Computed values

According to rev-vdW-DF2, RuH2(PF3)2 adsorbed on Al/Ru-terminated RuAl(110) (remark: a bond is so stretched that an adsorbate may be little more than its pieces; a ligand is bound by another atom than usual) has a total net Bader charge summed over the adsorbate atoms of -0.81 e, a ΔΦ upon adsorption (1 adsorbate per 1.01 nm²) of 0.43 eV and a highest-frequency harmonic mode of the adsorbate of 1566 cm⁻¹. According to HSE06-D3(BJ)//r2SCAN+rVV10, the reaction H* + H* → H2(g) (recombinative desorption) at two bonded surface atoms (Al-H and As-H) on otherwise clean AlAs(110) (1.36 nm² cell) (remark: its k-points omit Γ, so the gap may be too wide) has a calculated thin-slab band gap including surface states before the reaction of 2.28 eV, an energy of the slab's highest occupied state with respect to vacuum prior to reaction of -6.00 eV, a vacuum-referenced LUMO level of the slab prior to the reaction of -3.72 eV, a calculated band gap of the thin slab at the transition state (surface states included) of 2.29 eV, a calculated thin-slab band gap including surface states after the reaction and removal of any gaseous product of 2.20 eV and a slab HOMO energy vs. vacuum after reaction (any gas-phase product removed) of -6.00 eV. At the DFT-LDA level, aluminum and phosphorus co-doped Hf0.5Zr0.5O2, monoclinic P21/c polymorph, 3.12% and 3.12% of cation sites respectively (zero pressure, one Hf15Zr15AlPO64 SQS) shows a mean static relative permittivity at constant strain of 18.1, a lowest principal low-frequency permittivity at constant strain, electronic plus ionic of 15.3, an intermediate principal static dielectric constant (strain-clamped) of 18.6 and a maximum principal value of the clamped static dielectric tensor (constant strain) of 20.4. According to HSE, Os on Ti's site in rutile TiO2 (P42/mnm) (charge +2, spin 1, about C2h symmetry, nucleus: O with 1 Os at 1.95 Å and 2 Ti at 2.00 to 2.01 Å, 1.95 Å from the atom with the most spin, mean of 2 alike) has an oxygen-17 hyperfine interaction tensor eigenvalue closest to zero of -5.87 MHz, a ¹⁷O HFC principal value A_ii (second largest in magnitude) of 8.04 MHz, a largest-magnitude principal value of the ¹⁷O hyperfine tensor of -14.3 MHz and a core-polarisation term of the isotropic ¹⁷O HFCC of 8.59 MHz. According to DD-r2SCAN, a magnesium–boron defect pair (Mg_Si–B_Si) in 4H-SiC (charge-state-specific ground-state geometry) (remark: the spin is unsure; not checked against measurements) has a (-/0) acceptor level above the valence band of 0.80 eV, a dε(0/-1)/dP, referenced to the VBM of 1 meV/GPa and a pressure dependence of the (0/-1) level depth below E_C, d(E_C − E_T)/dP of 2 meV/GPa. According to rev-vdW-DF2 with HSE06 band edges, ruthenium at an interstitial site in ordered Ga0.5Al0.5Sb (P-4m2) (ordered compound, μ_i set to the pure elements) (remark: a lower state may be missing; not checked against measurements) has a ΔH_f (E_F = E_VBM + E_g/2) of 2.40 eV and a favored charge state for the Fermi level at the gap center of 0.00 e. At the DFT-LDA level, La,P-codoped polar orthorhombic Hf0.5Zr0.5O2 (Pca2₁) with 3.12% La and 3.12% P on the cation sites (zero stress, single Hf15Zr15LaPO64 SQS cell, homogeneous polarization switching with polar and spacer layers interchanged) (remark: not checked against measurements) shows a transition-state energy for polarization switching, relative to the initial polar state of 51.2 meV per formula unit, a ΔE between final and initial polarization states, E_final − E_initial, with dopants kept on their original sites of 30.7 meV per formula unit and a ½ΔP on switching, c-axis component of 50.3 μC/cm2. At the PBEsol ΔSCF on r2SCAN geometries level, a phosphorus–nitrogen defect pair (P_Si–N_O) in ZrSiO4 (I41/amd) (charge -2, atom: P with 1 N at 1.57 Å, 2 O at 1.63 Å and 1 Si at 2.30 Å, part of the defect) (remark: such values missed their lab check, which had only other elements) shows a ΔE_B(P 2p) relative to P_Si (q = +1) of -3.71 eV. According to B3LYP-D4/C-PCM with no outer waters, [Pt(C3H4N2)2(H2O)2]²⁺ dissolved in water (square planar, singlet, ligand bound by 2 ring N, protonated at ring N ×2; ligand, in any protonation state: imidazole) has a largest harmonic wavenumber of 3773 cm⁻¹. According to r²SCAN, copper substituted for silicon at the (103)[010] symmetrical tilt grain boundary in C11b-structured MoSi2 (optimal segregation site, A = 0.99 nm² per solute atom) has a smallest Cu-Si spacing around the Cu solute of 2.56 Å, a smallest Cu-Mo spacing around the Cu solute of 2.63 Å, a Bader charge of the Cu solute of -0.16 e and an atomic volume of the Cu solute (Voronoi) of 13.4 Å³. According to rev-vdW-DF2, atomic H adsorbed on Si-terminated MnP-type RhSi(011) (axes b < a < c) precovered with 4.4 CH2CHCH2 per nm² (1.58 nm² cell) has a total net Bader charge summed over the adsorbate atoms of -0.10 e, a ΔWF on adsorption of -0.01 eV and a highest-frequency harmonic mode of the adsorbate of 1917 cm⁻¹. According to B2GP-PLYP-D3(BJ)//ωB97X-D3(BJ), the gas-phase dissociative ionization e⁻ + Co(CO)(NO)(py) → Co(CO)(py) + NO⁺ + 2 e⁻ (py: pyridine) (remark: not checked against measurements; spin-contaminated; an electronic state is unsure) has a thermochemical threshold at 0 K of 10.81 eV. According to rev-vdW-DF2, Mo(C6H6)2 at bare θ-TaN(0001) with Ta termination (associative (non-dissociative) adsorption at 1.12 nm⁻²) (remark: the same calculation in r2SCAN+rVV10 missed its lab check; partly dissociated, with a bond stretched by over 18%; the surface is metastable, as it has a lower form) has an adsorption energy (negative if bound) of -5.05 eV. According to rev-vdW-DF2, the band of the bend of OH bonded to Si (mixed with the Si-O stretch of OH bonded to Si; motion of the slab's own bonds; the lower in wavenumber of 2 such; one mode per cell) at the reacting site before the step O-SiMe3* + [AlMe2(OiPr)]2 → O-Al2Me3(OiPr)2* + SiMe4 (earlier: SiMe3(NMe2) binds at O-H and loses NMe2 as HNMe2) on α-cristobalite SiO2(101) with 4.9 single silanols per nm² (1.6 nm² cell) (remark: not checked against measurements) has an IR intensity per cell with the field normal to the surface of 0.2 km/mol. According to transition-state theory on HSE06//r2SCAN+rVV10 with r2SCAN+rVV10's prefactor, a single Ga adatom on Si(111), with one F on each top Si atom (remark: the same calculation in r2SCAN+rVV10 missed its lab check on barriers; the program warned about an electronic state; an idealized termination) has a hopping rate per path in the easiest direction at 25 °C of 4.5e+10 s⁻¹. According to PBEsol on r2SCAN geometries, an iron-on-silicon substitution in Pd2Si (P-62m) (most stable of the symmetry-inequivalent sites) (remark: not checked against measurements) has a solution energy of Fe relative to bulk Fe and bulk Si of 2.55 eV.